Computed values

r2SCAN run on magnesium aluminium oxide spinel (space group Fd-3m, #227), As_Al center finished: closest arsenic–oxygen distance, charge state +2 = 1.84 Å, displacement of As from the lattice site in charge state +2 = 0.00 Å, closest arsenic–oxygen distance, charge state -3 = 2.11 Å, displacement of As from the lattice site in charge state -3 = 0.70 Å, closest arsenic–oxygen distance, charge state -4 = 2.13 Å, displacement of As from the lattice site in charge state -4 = 0.85 Å
HSE06 run on alpha-Al2O3 (space group R-3c), As on Al's site finished: closest arsenic–oxygen distance, charge state -2 = 1.99 Å, displacement of As from the lattice site in charge state -2 = 0.80 Å, closest arsenic–oxygen distance, charge state -4 = 1.88 Å, displacement of As from the lattice site in charge state -4 = 1.13 Å
DD-RSH-CAM run on rutile TiO2 (space group P42/mnm), interstitial As (remark: this charge state isn't settled) finished: closest arsenic–oxygen distance, charge state +5 = 1.74 Å, closest arsenic–oxygen distance, charge state +3 = 1.76 Å, closest arsenic–oxygen distance, charge state 0 = 1.79 Å